Calculated properties

double perovskite Ba2MgWO6 in Fm-3m, gap: G0W0 / r2SCAN with the gap of G0W0@r2SCAN, with independent particles / largest principal static electronic refractive index n(0) 2.04 / single-oscillator energy E0 9.3 eV
Pb3TiO5 in P21 / r2SCAN+rVV10 with the gap of HSE06, with independent particles / largest principal static electronic refractive index n(0) 2.31 / single-oscillator energy E0 6.7 eV
LiLa2TaO6 in P21/c, gap: own / r2SCAN with the gap of PBE0, with independent particles / largest principal static electronic refractive index n(0) 2.01 / single-oscillator energy E0 10.6 eV
ilmenite-type LiAsO3 in R-3 / r2SCAN with the gap of HSE06, with independent particles / largest principal static electronic refractive index n(0) 1.82 / single-oscillator energy E0 12.4 eV